Computed values

[vdW-DF-C09] Ag₄CuPdIn₂ in Pmm2: formation energy = -0.09 eV atom⁻¹
[PBE] NbZrO₄ in P-4m2, -1.2% biaxial strain in the (001) plane: volume = 11.0 Å3/atom
[r2SCAN] Ga₃InO₆ in R3: volume = 10.3 Å3/atom
[PBEsol] Eu₂InAl₃ in R-3m: volume = 22.2 Å3/atom